IrSSb in Pca21, holes; r²SCAN + SOC (remark: The undoped crystal's own electrons and holes change the coefficient by 10 μV/K or more up to 10¹⁸ per cm³ at 900 K, and the second set's often at heavier doping and lower temperature too. Those values hang on the gap, and on giving electrons and holes the same relaxation time. r2SCAN usually makes a gap too narrow. HSE06 gives these bands a gap of 1.79 eV); thermopower at 600 K for a doping level of 1e+18 cm⁻³: 748 μV/K; thermopower at 600 K for a doping level of 1e+19 cm⁻³: 550 μV/K; thermopower at 600 K for a doping level of 1e+20 cm⁻³: 353 μV/K; thermopower at 600 K for a doping level of 1e+21 cm⁻³: 167 μV/K